compound  system  theory  remark  result
a shorted capacitor of polar (Pca21) Hf0.5Zr0.5O2 (001) between Mo(110) electrodes  8 cation planes thick, ordered alloy, bcc Mo strained to fit the film, abrupt single-domain model, polarization counted from cubic fluorite, with 1 O removed for each outermost cation at its top interface  r²SCAN+rVV10  not checked against measurements  interface-averaged electron Schottky barrier in the up-polarized state minus that in the down-polarized state -0.53 eV; energy difference between the two polarisation directions (upward minus downward) 0.31 J/m2; top-electrode voltage that equalises the energies of the two polarisation states (to first order) -0.32 V
ferroelectric Pca2_1 Hf0.5Zr0.5O2(111) film sandwiched between Ru(0001) electrodes under short-circuit conditions  6 cation planes thick, ordered alloy, hcp Ru strained to fit the film, abrupt single-domain model, polarization counted from cubic fluorite, with Si in place of all the outermost cations at its top interface  LDA on r²SCAN+rVV10 geometries  not checked against measurements  interface-averaged electron Schottky barrier in the up-polarized state minus that in the down-polarized state 0.24 eV; energy difference between the two polarisation directions (upward minus downward) -0.09 J/m2
ferroelectric Pca2_1 Hf0.5Zr0.5O2(001) film sandwiched between W(110) electrodes under short-circuit conditions  8 cation planes thick, ordered alloy, bcc W strained to fit the film, abrupt single-domain model, polarization counted from cubic fluorite, with 1/6 O removed for each outermost cation at its top interface  RPBE on r²SCAN+rVV10 geometries  not checked against measurements  interface-averaged electron Schottky barrier in the up-polarized state minus that in the down-polarized state -0.05 eV; energy difference between the two polarisation directions (upward minus downward) 0.09 J/m2
tetragonal KNbO3(001) thin film (space group P4mm) with aluminum (001) top and bottom electrodes shorted together  16 cation planes thick, ending in NbO2 below and KO above, fcc Al strained to fit the film, abrupt single-domain model  r²SCAN+rVV10  not checked against measurements; an electrode reconstructed; sensitive to the k-mesh; carriers spilled into the film in r2SCAN+rVV10, so barriers and fields reflect a pinned band edge, not the interface  interface-averaged electron Schottky barrier in the up-polarized state minus that in the down-polarized state -0.13 eV
shorted capacitor of wurtzite Al0.67Sc0.33N (0001) on Pt(111) and under Al(111)  8 cation planes thick, ordered alloy with zigzag chains of the rarer cation, fcc Pt and fcc Al strained to fit the film, abrupt single-domain model  PBEsol on r²SCAN+rVV10 geometries  not checked against measurements; an electrode reconstructed  interface-averaged electron Schottky barrier in the up-polarized state minus that in the down-polarized state -0.30 eV; energy difference between the two polarisation directions (upward minus downward) 2.04 J/m2
tetragonal PbTiO3(001) thin film (space group P4mm) with palladium (001) top and bottom electrodes shorted together  16 cation planes thick, ending in TiO2 below and PbO above, fcc Pd strained to fit the film, abrupt single-domain model  TASK on r²SCAN+rVV10 geometries  not checked against measurements; carriers spilled into the film in r2SCAN+rVV10, so barriers and fields reflect a pinned band edge, not the interface  interface-averaged electron Schottky barrier in the up-polarized state minus that in the down-polarized state 0.22 eV
short-circuited Pt(111)/wurtzite Al0.67Sc0.33N(0001)/Pt(111) capacitor  8 cation planes thick, ordered alloy with zigzag chains of the rarer cation, fcc Pt strained to fit the film, abrupt single-domain model, with 1/3 N added for each outermost cation at its top interface  TASK on r²SCAN+rVV10 geometries  not checked against measurements  interface-averaged electron Schottky barrier in the up-polarized state minus that in the down-polarized state -0.23 eV
a shorted capacitor of polar (Pca21) Hf0.5Zr0.5O2 (001) between Ti-ended TiN(111) electrodes  8 cation planes thick, ordered alloy, rock-salt TiN strained to fit the film, abrupt single-domain model, polarization counted from cubic fluorite, with 1/6 O removed for each outermost cation at its top interface  PBEsol on r²SCAN+rVV10 geometries  not checked against measurements; a band edge is near the Fermi level in r2SCAN+rVV10, so carriers may spill into the film  interface-averaged electron Schottky barrier in the up-polarized state minus that in the down-polarized state -0.07 eV
tetragonal PbTiO3(001) thin film (space group P4mm) with platinum (001) top and bottom electrodes shorted together  17 cation planes thick, ending in TiO2, fcc Pt strained to fit the film, abrupt single-domain model, with Nb in place of all the outermost cations at its top interface  RPBE on r²SCAN+rVV10 geometries  not checked against measurements  interface-averaged electron Schottky barrier in the up-polarized state minus that in the down-polarized state 0.31 eV; energy difference between the two polarisation directions (upward minus downward) -0.70 J/m2
tetragonal P4mm BaTiO3(001) slab between two Ir-terminated IrAl(001) contacts held at the same potential  16 cation planes thick, ending in TiO2 below and BaO above, CsCl-type IrAl strained to fit the film, abrupt single-domain model  RPBE on r²SCAN+rVV10 geometries  not checked against measurements; the electrode is strained by up to 6.2%; a band edge may be pinned at the Fermi level; carriers spilled into the film in r2SCAN+rVV10, so barriers and fields reflect a pinned band edge, not the interface  interface-averaged electron Schottky barrier in the up-polarized state minus that in the down-polarized state 0.64 eV
short-circuited TiN(111)/Al0.67Sc0.33N(0001)/TiN(111) capacitor with a wurtzite film and Ti-terminated electrodes  8 cation planes thick, ordered alloy with zigzag chains of the rarer cation, rock-salt TiN strained to fit the film, abrupt single-domain model, with 2/3 N added for each outermost cation at its top interface  r²SCAN+rVV10  not checked against measurements; the electrode is strained by up to 5.6%; an electrode reconstructed  interface-averaged electron Schottky barrier in the up-polarized state minus that in the down-polarized state -0.59 eV; energy difference between the two polarisation directions (upward minus downward) -1.71 J/m2; top-electrode voltage that equalises the energies of the two polarisation states (to first order) 0.77 V
shorted capacitor of wurtzite Al0.67Sc0.33N (0001) on Ti-ended TiN(111) and under Al(111)  8 cation planes thick, ordered alloy with zigzag chains of the rarer cation, rock-salt TiN and fcc Al strained to fit the film, abrupt single-domain model  PBEsol on r²SCAN+rVV10 geometries  not checked against measurements; the bottom electrode is strained by up to 5.6%; an electrode reconstructed  interface-averaged electron Schottky barrier in the up-polarized state minus that in the down-polarized state -0.56 eV; energy difference between the two polarisation directions (upward minus downward) -0.73 J/m2
shorted capacitor of wurtzite Al0.67Sc0.33N (0001) on Ti-ended TiN(111) and under Ru(0001)  8 cation planes thick, ordered alloy with zigzag chains of the rarer cation, rock-salt TiN and hcp Ru strained to fit the film, abrupt single-domain model  TASK on r²SCAN+rVV10 geometries  not checked against measurements; the bottom electrode is strained by up to 5.6%  interface-averaged electron Schottky barrier in the up-polarized state minus that in the down-polarized state -0.58 eV
a shorted capacitor of tetragonal (P4mm) BaTiO3 (001) between RuO2-ended SrRuO3(001) electrodes  17 cation planes thick, ending in BaO, cubic perovskite SrRuO3 strained to fit the film, abrupt single-domain model, with Ca in place of all the outermost cations at its top interface  TASK on r²SCAN+rVV10 geometries  not checked against measurements; sensitive to spin; a band edge is near the Fermi level in r2SCAN+rVV10, so carriers may spill into the film  interface-averaged electron Schottky barrier in the up-polarized state minus that in the down-polarized state 0.05 eV
short-circuited Mo(110)/wurtzite Al0.67Sc0.33N(0001)/Mo(110) capacitor  8 cation planes thick, ordered alloy with zigzag chains of the rarer cation, bcc Mo strained to fit the film, abrupt single-domain model, with 1 N added for each outermost cation at its top interface  PBEsol on r²SCAN+rVV10 geometries  not checked against measurements; an electrode reconstructed  interface-averaged electron Schottky barrier in the up-polarized state minus that in the down-polarized state -0.10 eV; energy difference between the two polarisation directions (upward minus downward) -1.82 J/m2
short-circuited capacitor of tetragonal P4mm KNbO3(001) with TiC(001) electrodes  16 cation planes thick, ending in NbO2 below and KO above, rock-salt TiC strained to fit the film, abrupt single-domain model  PBEsol on r²SCAN+rVV10 geometries  not checked against measurements; the electrode is strained by up to 8.1%; sensitive to the k-mesh; carriers spilled into the film in r2SCAN+rVV10, so barriers and fields reflect a pinned band edge, not the interface  interface-averaged electron Schottky barrier in the up-polarized state minus that in the down-polarized state -0.06 eV